DFT results

amorphous SiO2 with 4.1 OH per nm², reaction O-H* + Ru(EtCp)2 → O-Ru(EtCp)* + EtCpH (Ru(EtCp)2 = bis(ethylcyclopentadienyl)ruthenium) at a full inhibitor layer of bis(dimethylamino)dimethylsilane (bound by SiMe2(NMe2)2 + H* → SiC4H12N* + C2H7N; 2.1 per nm²), less one molecule per cell,, 1.45 nm² cell | r2SCAN+rVV10 (remark: one patch of a glass that a learned potential made; the reference layer relaxed to a lower form; the slab has a lower form) | Bader charge of the reacting O atom at the transition state: -1.56 e | Bader charge of the reacting H atom at the transition state: 0.21 e | Bader charge of the reacting Ru atom at the transition state: 0.79 e | Bader charge of the reacting C atom at the transition state: -0.12 e
a-Al2O3 slab with 7.2 surface OH per nm², reaction [C2H3O2]* + Mo(CO)6 → [C2H3O2]Mo(CO)5* + CO at a full inhibitor layer of acetic acid (bound by AcOH + OH* → C2H3O2* + H2O; 5.4 per nm²), less one molecule per cell,, 1.11 nm² cell | r2SCAN+rVV10 (remark: one patch of a glass that a learned potential made; the reference layer relaxed to a lower form; the slab has a lower form) | Bader charge of the reacting O atom at the transition state: -1.26 e | Bader charge of the reacting Mo atom at the transition state: 1.51 e | Bader charge of the reacting C atom at the transition state: 1.12 e
a-HfO2 slab with 6.7 surface OH per nm², reaction Hf(NMe2)4 → Hf(NMe2)3* + NMe2* (Hf(NMe2)4 = tetrakis(dimethylamido)hafnium), 1.19 nm² cell | r2SCAN+rVV10 (remark: one patch of a glass that a learned potential made) | Bader charge of the reacting O atom at the transition state: -1.32 e | Bader charge of the reacting N atom at the transition state: -1.23 e